First-principles data

At the DFT-r2SCAN level, tetragonal LaZn₂Ga₂ [I4/mmm] shows an E_surf for the lowest-energy termination of the most easily formed face of 1.10 J/m² and a work function of the most stable termination of the lowest-energy surface of 3.95 eV.